With DFT-r2SCAN, we obtain for a Hf₃W₂Si₃B(101̄0) slab [P6₃/mcm, no. 193] a work function of 4.79 eV.
Calculations on a Pt₃Pb₂Sb(310) slab [Cmcm, no. 63] with DFT-r2SCAN yield a work function of 4.20 eV.
With r2SCAN+rVV10, we obtain for a Cu₃Au₂(110) slab [I4/mmm, no. 139] a work function of 5.01 eV.
With r2SCAN+rVV10, we obtain for a Sn₂Sb(101) slab [I4₁/amd, no. 141] a work function of 4.53 eV.
Calculations on a HfTiN₂(100) slab [Fd3̄m, no. 227] with DFT-r2SCAN yield a work function of 2.36 eV.
Calculations on a Ho₂Pt(112) slab [Pnma, no. 62] with DFT-r2SCAN yield a work function of 3.44 eV.
With DFT-r2SCAN, we obtain for the (311) surface of Fe3Ni [P4/mmm] a work function of 4.18 eV.
With DFT-r2SCAN, we obtain for a Sc₂ReTc₃(112̄2) slab [P6₃/mmc, no. 194] a work function of 3.92 eV.
Calculations on a Hf₅ZrN₄(112̄) slab [C2/m, no. 12] with DFT-r2SCAN yield a work function of 3.18 eV.
With DFT-r2SCAN, we obtain for a HfNbC₂(101̄4) slab [R3̄m, no. 166] a work function of 3.57 eV.
Calculations on a Hf₂O(0001) slab [P3̄1m, no. 162] with DFT-PBEsol yield a work function of 4.03 eV.
With r2SCAN+rVV10, we obtain for an IrTe₃(100) slab [Im3̄, no. 204] a work function of 4.95 eV.